Task: estimate the r2SCAN on HSE06 geometries result for the H$_{i}$–As$_{Si}$ center in α-quartz SiO$_2$ (charge +1, spin 1/2, about C1 symmetry, nucleus: O with 1 Si at 1.65 Å and 1 As at 1.72 Å, 1.72 Å from the atom with the most spin) (remark: this charge is never the stable one).
Answer: ¹⁷O nuclear quadrupole coupling e²Qq/h -8.09 MHz and local spin population from Voronoi analysis 0.040 electrons